DFT (r2SCAN) gives MgTiNiCu in F-43m a colour CIELAB (L*) of 79, a colour CIELAB (a*) of -7, a colour CIELAB (b*) of 11 and a colour CIELAB (C*) of 13.

r²SCAN+rVV10 predicts that As4Te3 in R-3m has a colour CIELAB (L*) of 91, a colour CIELAB (a*) of -1, a colour CIELAB (b*) of -1 and a colour CIELAB (C*) of 2.

DFT (r2SCAN) gives TaRhPdPt in I-4m2 a colour CIELAB (L*) of 77, a colour CIELAB (a*) of 0.00, a colour CIELAB (b*) of -1 and a colour CIELAB (C*) of 1.

DFT (r2SCAN) gives Zr2PdZn in I4/mmm a colour CIELAB (L*) of 78, a colour CIELAB (a*) of 6, a colour CIELAB (b*) of 13 and a colour CIELAB (C*) of 14.

r²SCAN+rVV10 gives cerium monoarsenide in Fm-3m a colour CIELAB (L*) of 67, a colour CIELAB (a*) of 1, a colour CIELAB (b*) of 0.00 and a colour CIELAB (C*) of 1.

DFT (r2SCAN) predicts that Zr4AuGa3 in Pmm2 has a colour CIELAB (L*) of 71, a colour CIELAB (a*) of 4, a colour CIELAB (b*) of 2 and a colour CIELAB (C*) of 4.

DFT (r2SCAN) predicts that Sr2ZrRh4Sb3 in P-4m2 has a colour CIELAB (L*) of 71, a colour CIELAB (a*) of 4, a colour CIELAB (b*) of -6 and a colour CIELAB (C*) of 7.

DFT (r2SCAN) predicts that MgHf3Rh4 in R-3m has a colour CIELAB (L*) of 66, a colour CIELAB (a*) of 6, a colour CIELAB (b*) of -2 and a colour CIELAB (C*) of 6.

r²SCAN+rVV10 predicts that SbTe in Imm2 has a colour CIELAB (L*) of 80, a colour CIELAB (a*) of 3, a colour CIELAB (b*) of -3 and a colour CIELAB (C*) of 4.

DFT (r2SCAN) gives Pt3AuB in C2/m a colour CIELAB (L*) of 81, a colour CIELAB (a*) of 1, a colour CIELAB (b*) of 13 and a colour CIELAB (C*) of 13.

DFT (r2SCAN) gives HfCu5Al7 in Imm2 a colour CIELAB (L*) of 82, a colour CIELAB (a*) of -1, a colour CIELAB (b*) of 0.00 and a colour CIELAB (C*) of 1.

DFT (r2SCAN) predicts that Ag4Zn2Ga5 in C2/m has a colour CIELAB (L*) of 92, a colour CIELAB (a*) of 0.00, a colour CIELAB (b*) of 1 and a colour CIELAB (C*) of 1.